Calculated properties

When an O atom (neighbours Ga at 1.84 Å (which has 4 O), Zn at 1.88 Å (3 O), In at 2.15 Å (5 O); 2.98 Å from the defect) at an O vacancy (charge +2; the missing O was bonded to 1 In, 1 Ga and 1 Zn; nearest metals In at 2.2 Å, Zn at 2.2 Å, Ga at 2.8 Å, Zn at 3.1 Å and In at 3.5 Å) in amorphous InGaZnO4 of low density (5.24 g/cm³) is calculated with r2SCAN with half a core hole (remark: such values missed their lab check; a learned potential made the glass; includes a lasting rearrangement of the glass), the O K-edge XAS onset shift vs. the same atom in the defect-free structure is 0.32 eV and the centre-of-gravity shift of the O K-edge absorption spectrum with respect to the same atom in the defect-free cell is 0.09 eV.